DFT results

1. amorphous InGaZnO$_{4}$ cooled from the melt at 270 K/ps, O atom (bonded to 1 Ga and 3 Zn at 1.88 to 2.11 Å), defect-free, quenched sample 8: r2SCAN (remark: such values missed their lab check; a learned potential made the glass) NQCC C_Q for ¹⁷O -1.65 MHz, asymmetry η$_{Q}$ of the quadrupole coupling tensor 0.59
2. amorphous InGaO_x (In/Ga = 1/1), O atom (bonded to 3 In and 1 Ga; 2.68 Å from the defect) at interstitial H (charge +1; as a hydroxyl; nearest metals Ga at 2.3 Å, Ga at 2.3 Å, Ga at 2.5 Å, Ga at 2.9 Å and In at 3.2 Å): LAK on r2SCAN geometries (remark: such values missed their lab check; a learned potential made the glass) NQCC C_Q for ¹⁷O -2.65 MHz
3. amorphous In-Ga-Zn oxide (In:Ga:Zn = 4:1:1), O atom (bonded to 3 In and 1 Zn; 2.62 Å from the defect) at an O vacancy holding one H (charge -1; as H on metal; the missing O was bonded to 3 In and 1 Zn; nearest metals Zn at 1.6 Å, In at 2.1 Å, In at 2.2 Å, In at 3.6 Å and In at 3.7 Å): LAK on r2SCAN geometries (remark: such values missed their lab check; a learned potential made the glass; it may ionize in a larger cell; metals trap two of the electrons, and in HSE06 such forms are almost never as stable as charge +1; includes a lasting rearrangement of the glass; the sign means little, as η is near 1) NQCC C_Q for ¹⁷O 2.13 MHz
4. amorphous In-Ga-Zn-O (In:Ga:Zn = 3:1:2), O atom (bonded to 1 In and 2 Ga; 2.89 Å from the defect) at an O vacancy (charge 0; the missing O was bonded to 1 In, 1 Ga and 2 Zn; nearest metals Ga at 1.7 Å, Zn at 1.8 Å, Zn at 1.9 Å, In at 2.6 Å and Ga at 3.3 Å): LAK on r2SCAN geometries (remark: such values missed their lab check; a learned potential made the glass) NQCC C_Q for ¹⁷O 5.57 MHz
5. amorphous Ga-Zn oxide (Ga:Zn = 1:2), O atom (bonded to 3 Ga at 1.83 to 2.08 Å), defect-free, quenched sample 1: LAK on r2SCAN geometries (remark: such values missed their lab check; a learned potential made the glass) NQCC C_Q for ¹⁷O 4.94 MHz
6. amorphous In-Ga oxide (In:Ga = 3:1), O atom (bonded to 3 In and 1 Ga at 2.10 to 2.27 Å), defect-free, quenched sample 1: r2SCAN with semicore states (remark: such values missed their lab check; a learned potential made the glass) NQCC C_Q for ¹⁷O 2.05 MHz
7. amorphous In-Ga-Zn oxide (In:Ga:Zn = 3:1:1), O atom (bonded to 1 In and 2 Ga; 3.72 Å from the defect) at interstitial H (charge +1; as a hydroxyl; nearest metals In at 2.6 Å, Zn at 2.7 Å, In at 2.7 Å, Ga at 2.7 Å and In at 2.8 Å): LAK on r2SCAN geometries (remark: such values missed their lab check; a learned potential made the glass) NQCC C_Q for ¹⁷O 3.46 MHz
8. amorphous InZnO_x (In/Zn = 1/2), O atom (bonded to 2 In and 2 Zn; 3.87 Å from the defect) at interstitial H (charge -1; as a hydroxyl; nearest metals Zn at 2.3 Å, Zn at 2.4 Å, Zn at 2.5 Å, In at 2.8 Å and Zn at 3.0 Å): HSE06 on r2SCAN geometries (remark: such values missed their lab check; a learned potential made the glass; metals trap two of the electrons, and in HSE06 such forms are almost never as stable as charge +1) NQCC C_Q for ¹⁷O 2.94 MHz